Simulation summary

Within DD-r2SCAN, a Co interstitial defect in monoclinic HfO2 (P2_1/c) (total spin moment of 0 μB in the -1 charge state and 1 μB in the -2 charge state) (remark: one charge is never the lowest (negative U); from an extrapolated curve; such values missed their lab check) is found to have a relaxation energy (charge -2, from the geometry of charge -1) of 1.27 eV.
Within r²SCAN, polar orthorhombic (Pca21) Hf0.5Zr0.5O2 with Y on 3.12% of the cation sites, Gd on 3.12% of the cation sites and compensating vacancies on 1.56% of the O sites (stress-free, one quasi-random Hf15Zr15YGdO63 cell, uniform polarization reversal through the tetragonal structure) (remark: the same calculation in r2SCAN+rVV10 missed its lab check; real films switch at far lower fields) is found to have an intrinsic coercive field from the path's steepest slope (forward) of 11.9 MV/cm and an intrinsic coercive field from the path's steepest slope (backward) of 8.3 MV/cm.
An In atom (with a share of the trapped electrons; neighbours O at 2.15, 2.20, 2.20, 2.21 and 2.56 Å; nearest metal In at 2.80 Å; 4.25 Å from the defect) at interstitial H (charge -1; as a hydroxyl; nearest metals Ga at 2.3 Å, Ga at 2.8 Å, In at 3.3 Å, In at 3.3 Å and In at 3.6 Å) in amorphous InGaZnO4 (cooled at 270 K/ps) was studied in r²SCAN (remark: such values missed their lab check, which had only other elements; a learned potential made the glass; metals trap two of the electrons, and in HSE06 such forms are almost never as stable as charge +1; the sign means little, as η is near 1), where its quadrupole coupling C_Q of ¹¹⁵In equals -111 MHz and its field-gradient asymmetry η equals 0.79.
A substitutional Mn atom in Si (neutral defect with 3 unpaired electrons, concentration 1 × 10²⁰ cm⁻³) was studied in PBEsol (partly with r2SCAN force constants) + T-matrix and Boltzmann transport (remark: the same calculation in r2SCAN missed its lab check; leaves out scattering by the defect's spin or reorientation; rough, as its electronic state depends on the k-points; rough, as an atom is too loosely held to be harmonic), where its mean phonon-defect scattering rate from the mass change alone (1 THz) equals 0.032 ns⁻¹, its mean phonon-defect scattering rate from the mass change alone (1.5 THz) equals 0.19 ns⁻¹, its mean phonon-defect scattering rate from the mass change alone (2 THz) equals 0.79 ns⁻¹, its mean phonon-defect scattering rate from the mass change alone (3 THz) equals 18 ns⁻¹, its mean phonon-defect scattering rate from the mass change alone (4 THz) equals 34 ns⁻¹ and its mean phonon-defect scattering rate from the mass change alone (6 THz) equals 20 ns⁻¹.